Computed values

Compound & Symmetry & Functional & Bulk modulus B [GPa] \\
\hline
BaNi$_4$TlAs$_4$ & Cmmm, #65 & r2SCAN & 59 \\
Ca12PtV7O32 & P1 & r2SCAN & 84 \\